ωB97M-V/SMD//B3LYP-D4 with no outer waters predicts that [CeF(OH)(H₂O)₅]+ (solvent: water) (distorted capped trigonal prismatic, doublet) has an intrinsic atomic orbital (IAO) charge of the Ce atom of 1.46 e, a partial charge of the coordinated fluorine atom in the intrinsic atomic orbital basis of -0.61 e, a mean IAO fragment charge per aquo ligand of 0.14 e, a net IAO charge on coordinated hydroxide of -0.55 e, a maximum hydrogen IAO charge of 0.428 e and an integrated spin density on Ce of 1.01.

ωB97M-V/SMD//B3LYP-D4 with no outer waters predicts that [Ce(NO₃)(OH)(H₂O)₆]+ (solvent: water) (distorted tricapped trigonal prismatic, doublet, ligand bound by 2 O; ligand, in any protonation state: nitrate) has an intrinsic atomic orbital (IAO) charge of the Ce atom of 1.39 e, a Σq_IAO over the NO₃ ligand of -0.76 e, a mean IAO fragment charge per aquo ligand of 0.15 e, a net IAO charge on coordinated hydroxide of -0.51 e, a maximum hydrogen IAO charge of 0.427 e and an integrated spin density on Ce of 1.01.

ωB97M-V/SMD//B3LYP-D4 with no outer waters gives aqueous-phase [CeCl₂(OH)(H₂O)₅] (dodecahedral, doublet) an intrinsic atomic orbital (IAO) charge of the Ce atom of 1.24 e, an IAO charge per coordinated Cl (avg.) of -0.68 e, a mean IAO fragment charge per aquo ligand of 0.13 e, a net IAO charge on coordinated hydroxide of -0.52 e, a maximum hydrogen IAO charge of 0.425 e and an integrated spin density on Ce of 1.01.

ωB97M-V/SMD//B3LYP-D4 with no outer waters predicts that [Ce(C₂O₄)(H₂O)₆]+ (solvent: water) (dodecahedral, doublet, ligand bound by 2 carboxyl O; ligand, in any protonation state: oxalate) has an intrinsic atomic orbital (IAO) charge of the Ce atom of 1.49 e, an intrinsic atomic orbital charge on the oxalate ligand of -1.46 e, a mean IAO fragment charge per aquo ligand of 0.16 e, a maximum hydrogen IAO charge of 0.429 e and an integrated spin density on Ce of 1.01.

ωB97M-V/SMD//B3LYP-D4 with no outer waters predicts that [Ce(C₂H₄NO₂)₂(H₂O)₅]+ (solvent: water) (tricapped trigonal prismatic, doublet, ligand bound by 2 amine N and 2 carboxyl O; ligand, in any protonation state: glycinate) has an intrinsic atomic orbital (IAO) charge of the Ce atom of 1.36 e, a mean intrinsic atomic orbital charge per glycinate ligand of -0.56 e, a mean IAO fragment charge per aquo ligand of 0.15 e, a maximum hydrogen IAO charge of 0.426 e and an integrated spin density on Ce of 1.01.

ωB97M-V/SMD//B3LYP-D4 with no outer waters predicts that the monoanion [Ce(SO₄)₂(H₂O)₆]⁻ in water solution (tricapped trigonal prismatic, doublet, ligand bound by 3 sulfuryl O; ligand, in any protonation state: sulfate) has an intrinsic atomic orbital (IAO) charge of the Ce atom of 1.35 e, an average net charge per SO₄ ligand from IAO population analysis of -1.53 e, a mean IAO fragment charge per aquo ligand of 0.12 e, a maximum hydrogen IAO charge of 0.426 e and an integrated spin density on Ce of 1.01.

ωB97M-V/SMD//B3LYP-D4 with no outer waters gives aqueous [CeCl(OH)(H2O)6]²⁺ (dodecahedral, singlet) an intrinsic atomic orbital (IAO) charge of the Ce atom of 1.32 e, a partial charge of the coordinated chlorine atom in the intrinsic atomic orbital basis of -0.44 e, a mean IAO fragment charge per aquo ligand of 0.21 e, a net IAO charge on coordinated hydroxide of -0.15 e and a maximum hydrogen IAO charge of 0.438 e.

ωB97M-V/SMD//B3LYP-D4 with no outer waters predicts that the [CeF(H₂O)₇]2+ cation in aqueous media (distorted dodecahedral, doublet) has an intrinsic atomic orbital (IAO) charge of the Ce atom of 1.49 e, a partial charge of the coordinated fluorine atom in the intrinsic atomic orbital basis of -0.57 e, a mean IAO fragment charge per aquo ligand of 0.16 e, a maximum hydrogen IAO charge of 0.429 e and an integrated spin density on Ce of 1.01.

ωB97M-V/SMD//B3LYP-D4 with no outer waters gives the [Ce(OH)(H₂O)₇]2+ cation in aqueous media (dodecahedral, doublet) an intrinsic atomic orbital (IAO) charge of the Ce atom of 1.40 e, a mean IAO fragment charge per aquo ligand of 0.15 e, a net IAO charge on coordinated hydroxide of -0.45 e, a maximum hydrogen IAO charge of 0.428 e and an integrated spin density on Ce of 1.01.

ωB97M-V/SMD//B3LYP-D4 with no outer waters gives [Ce(C₂H₄NO₂)(OH)(H₂O)₅]+ (solvent: water) (distorted dodecahedral, doublet, ligand bound by 1 amine N and 1 carboxyl O; ligand, in any protonation state: glycinate) an intrinsic atomic orbital (IAO) charge of the Ce atom of 1.38 e, an intrinsic atomic orbital charge on the glycinate ligand of -0.56 e, a mean IAO fragment charge per aquo ligand of 0.14 e, a net IAO charge on coordinated hydroxide of -0.53 e, a maximum hydrogen IAO charge of 0.428 e and an integrated spin density on Ce of 1.01.